First-principles data

Task: estimate the GFN1-xTB (tight binding) result for S8SnZr3 in #44 (at the lattice parameters of Mo3SnS8) (remark: doubtful: it relaxed to a cell whose proportions differ from the given one's by over 8%).
Answer: density of states within about 0.4 eV of the Fermi energy 0.288 states/eV per atom